{"compound": "Ti8N4O", "space_group": "P-4m2", "system": "neutral Ti vacancy (next to 1 N and 2 O), 26-atom cell, chemical potentials of the pure elements", "method": "r2SCAN", "ΔEf [eV]": 2.5}
{"compound": "Al2SrAs2", "space_group": "P63/mmc", "system": "neutral Sr self-interstitial, 40-atom cell, chemical potentials of the pure elements", "method": "SevenNet-0+D3(BJ) (machine-learned potential)", "ΔEf [eV]": -0.9}
{"compound": "AlY2CaO", "space_group": "P4/mmm", "method": "mBEEF", "DOS near EF (about ±0.4 eV) [states/eV per atom]": 0.438}
{"compound": "Al3RhSc2YSi2", "space_group": "Amm2", "system": "neutral Rh vacancy, 36-atom cell, chemical potentials of the pure elements", "method": "rSCAN", "remark": "doubtful: it includes the strain energy of another functional's geometry", "ΔEf [eV]": 3.8}